Calculated properties

GGA-PBEsol predicts that a platinum-on-nickel substitution (site 1 of 2) in FePdNi6 in P-6m2 (1/18 substitution) has a substitution energy of -0.15 eV.